Computed values

* BaGeO3 (space group P212121), (001) surface, 12.8 Å film: r²SCAN electron affinity 1.3 eV